formula; system; functional; remark; trap level Et(0/-1) above EV of monoclinic HfO2 [eV]; trap level Et(-1/-2) above EV of monoclinic HfO2 [eV]
near-interface O interstitial in the m-HfO2(001)/a-SiO2 stack; 0.3 Å into the monoclinic HfO2 from interface 2, bonded to 2 Si at charge +2, bonded to 2 Si at charge -2; HISS; "one site in one model; a metastable level in HSE06; the defect moves or rebonds away from this site; the same calculation in HSE06 missed its lab check"; 3.32; 2.80